PdSn₄(100) slab in No. 125, 12.9 Å slab by r²SCAN → mean nearest-neighbour (NN) spacing 2.719 Å, slab thickness between the outermost nuclei 11.89 Å, min. internuclear distance 2.683 Å